Calculations on L10 VIr (space group P4/mmm, tetragonal) with HISS+SOC yield an electronic DOS in a window of about ±0.2 eV centered on the Fermi energy of 0.738 states/eV per atom and a ⟨vF⟩ of 5.720 10⁵ m/s.
With LDA, we obtain for NbRu₂Al (space group Fm3̄m, cubic) (uniaxial strain ε = +1% along [111]) an electronic DOS in a window of about ±0.2 eV centered on the Fermi energy of 0.080 states/eV per atom.
With MS2, we obtain for LaSc₃S₄ (space group Pm3̄m, cubic) (biaxial ε∥ = -1.5%, (001) plane) an electronic DOS in a window of about ±0.2 eV centered on the Fermi energy of 0.539 states/eV per atom.
With PBEsol, we obtain for ScCd₂ (space group P6/mmm, hexagonal) an electronic DOS in a window of about ±0.2 eV centered on the Fermi energy of 0.737 states/eV per atom, a ⟨vF⟩ of 4.865 10⁵ m/s, a polycrystalline shear modulus in the Voigt-Reuss-Hill approximation of 38.90 GPa, an E_VRH of 99.12 GPa, an elastic modulus C11 of 149.7 GPa and an elastic modulus C12 of 53.55 GPa.
Calculations on Ti₂V₂Pt (space group I4/mmm, tetragonal) with HSE06 yield an electronic DOS in a window of about ±0.2 eV centered on the Fermi energy of 0.687 states/eV per atom.
Calculations on SrPt₂Ga₃ (space group P6/mmm, hexagonal) with PBEsol yield an electronic DOS in a window of about ±0.2 eV centered on the Fermi energy of 0.591 states/eV per atom, a polycrystalline shear modulus in the Voigt-Reuss-Hill approximation of 38.45 GPa, an E_VRH of 103.1 GPa, an elastic modulus C11 of 137.4 GPa, an elastic modulus C12 of 66.06 GPa and an elastic modulus C13 of 97.83 GPa.
Calculations on Ag₃Cd (space group Pm3̄m, cubic) with HSE06 (remark: doubtful: the k-mesh, or the interpolation on it, may be too coarse) yield an electronic DOS in a window of about ±0.2 eV centered on the Fermi energy of 0.279 states/eV per atom and a ⟨vF⟩ of 12.60 10⁵ m/s.
With PBEsol+SOC, we obtain for FeGaGe (space group F-43m) an electronic DOS in a window of about ±0.2 eV centered on the Fermi energy of 0.847 states/eV per atom and a ⟨vF⟩ of 4.167 10⁵ m/s.
Calculations on BaCuZn₂Ga (space group Imm2, orthorhombic) (in the unit cell of BaAgZn₂Ga) with vdW-DF3-opt1 yield an electronic DOS in a window of about ±0.2 eV centered on the Fermi energy of 0.517 states/eV per atom.
With AM05, we obtain for Ru₂CuAl (space group Pmmm, orthorhombic) (in the unit cell of Pt₂CuAl) an electronic DOS in a window of about ±0.2 eV centered on the Fermi energy of 1.423 states/eV per atom and a ⟨vF⟩ of 2.945 10⁵ m/s.
Calculations on Au₅GeSb (space group P4/mmm, tetragonal) with LDA yield an electronic DOS in a window of about ±0.2 eV centered on the Fermi energy of 0.241 states/eV per atom.
With PBEsol, we obtain for ScTi₅ (space group P6̄2m, hexagonal) (in the unit cell of ScHf₅) an electronic DOS in a window of about ±0.2 eV centered on the Fermi energy of 1.547 states/eV per atom, an orientationally averaged unscreened plasma frequency of 2.371 eV, an intraband plasma frequency ωp (E ∥ ab) of 2.560 eV, a free-carrier plasma energy in the c direction of 1.939 eV, a bulk resistivity × MFP, directional mean of 15.85 10⁻¹⁶ Ω m² and a ρ0λ within the basal plane of 14.35 10⁻¹⁶ Ω m².
With r²SCAN, we obtain for CdSn₂As₂ (space group R3̄m, rhombohedral) (+3% [112̄0]/[11̄00] shear strain) an electronic DOS in a window of about ±0.2 eV centered on the Fermi energy of 0.265 states/eV per atom, a strain energy of 1.943 meV/atom and a tangential stress of 0.884 GPa.
Calculations on CdPdAu₆ (space group I4/mmm, tetragonal) with HSEsol (remark: doubtful) yield an electronic DOS in a window of about ±0.2 eV centered on the Fermi energy of 0.272 states/eV per atom.
Calculations on NbAu (space group P4/nmm, tetragonal) with rev-vdW-DF2 yield an electronic DOS in a window of about ±0.2 eV centered on the Fermi energy of 0.809 states/eV per atom, a ⟨vF⟩ of 5.089 10⁵ m/s, an elastic modulus C11 of 243.9 GPa, an elastic modulus C12 of 125.8 GPa, an elastic modulus C13 of 149.8 GPa and an elastic modulus C33 of 250.1 GPa.
With WC, we obtain for Mo2AuC (space group R-3m) an electronic DOS in a window of about ±0.2 eV centered on the Fermi energy of 0.649 states/eV per atom and a ⟨vF⟩ of 3.960 10⁵ m/s.
Calculations on Ti₃Ag (space group Pm3̄n, cubic) (biaxial ε∥ = -3%, (001) plane) with OFR2 yield an electronic DOS in a window of about ±0.2 eV centered on the Fermi energy of 1.137 states/eV per atom, a strain energy of 27.47 meV/atom and a ⟨σ∥⟩ (tension positive) of -8.945 GPa.
Calculations on TaNb2Mo3 (space group Cmmm) with r2SCAN+SOC yield an electronic DOS in a window of about ±0.2 eV centered on the Fermi energy of 0.588 states/eV per atom.
Calculations on In₄HgSeTe₂ (space group P2/m, monoclinic) with PBEsol yield an electronic DOS in a window of about ±0.2 eV centered on the Fermi energy of 0.401 states/eV per atom.
Calculations on TaAu3 (space group P4/mmm) with r²SCAN yield an electronic DOS in a window of about ±0.2 eV centered on the Fermi energy of 0.514 states/eV per atom, a ⟨vF⟩ of 6.795 10⁵ m/s, an orientationally averaged unscreened plasma frequency of 6.530 eV, an intraband plasma frequency ωp (E ∥ ab) of 7.112 eV, a free-carrier plasma energy in the c direction of 5.176 eV and a bulk resistivity × MFP, directional mean of 9.049 10⁻¹⁶ Ω m².
Calculations on SnTiSe₂Te₂ (space group P3m1, trigonal) with LDA yield an electronic DOS in a window of about ±0.2 eV centered on the Fermi energy of 0.446 states/eV per atom.
Calculations on Ca₂AuGa₃ (space group Cm, monoclinic) (uniaxial strain ε = -1.6% along [001]) with PBEsol yield an electronic DOS in a window of about ±0.2 eV centered on the Fermi energy of 0.382 states/eV per atom, a strain energy of 1.264 meV/atom and a uniaxial tensile stress (negative in compression) of -1.407 GPa.
Calculations on Re₂CoGa (space group F4̄3m, cubic) (in the unit cell of Mn₂CoGa) with WC yield an electronic DOS in a window of about ±0.2 eV centered on the Fermi energy of 0.533 states/eV per atom, a ⟨vF⟩ of 3.003 10⁵ m/s, an electron spin polarization in an energy window around EF of 5.19 % and a largest local spin magnetic moment μ_spin of 1.154 μB.
Calculations on TiCrC₂ (space group R3m, rhombohedral) with PBEsol yield an electronic DOS in a window of about ±0.2 eV centered on the Fermi energy of 0.082 states/eV per atom, a polycrystalline shear modulus in the Voigt-Reuss-Hill approximation of 210.0 GPa, an E_VRH of 513.4 GPa, an elastic modulus C11 of 547.0 GPa, an elastic modulus C12 of 167.2 GPa and an elastic modulus C13 of 174.9 GPa.